{"formula": "IrAl(110)/WC-type TaN(0001) CSL heterointerface (Ta-terminated TaN) with interstitial N", "case": "one impurity atom per 1.14 nm², near-coincidence match of 9:16 surface cells, in-plane rotation 5.9°, misfit accommodated by straining TaN -0.4% and -4.2%", "xc": "GGA-PBEsol", "remark": "the same calculation in r2SCAN missed its lab check; an idealized interface, with no sites tried inside the TaN; the conductor would break within itself first", "ΔW_sep per solute atom (Rice-Wang), solute on the IrAl fracture surface, negative for embrittlement [eV]": 0.91}
{"formula": "interstitial F at the coincidence interface of tetragonal MoSi2(110) with Ti(0001)", "case": "1 solute per 0.71 nm², 4:9 surface unit cell match, twist angle 0.1°, Ti strain 2.8% and 2.5%", "xc": "GGA-PBEsol", "remark": "the same calculation in r2SCAN missed its lab check; an idealized interface, with no sites tried inside the Ti; the conductor would break within itself first", "free-surface minus interface segregation energy per solute atom (Rice-Wang, negative = embrittling), with the solute on the Ti fracture surface [eV]": -2.25}
{"formula": "W at the fcc Rh Σ5 (310)[001] symmetric tilt GB", "case": "solute coverage of one atom per 0.91 nm²", "xc": "GGA-PBEsol", "remark": "only its sign in r2SCAN was checked against measurements", "change in ideal work of separation per segregant atom, Rice-Wang thermodynamic model, segregant at its most favourable site on either fracture surface (negative if embrittling) [eV]": -0.14}
{"formula": "Cl substituting for Cu at the coincidence interface of Al-terminated θ-CuAl2(001) with TiN(001)", "case": "one solute atom per 0.72 nm², matched at 1:4 surface cells, rotated by 0°, TiN strained by 0.3% and 0.3%", "xc": "GGA-PBEsol", "remark": "the same calculation in r2SCAN missed its lab check; an idealized interface, with no sites tried inside the TiN", "ΔW_sep per solute atom (Rice-Wang), solute on the TiN fracture surface, negative for embrittlement [eV]": -2.09}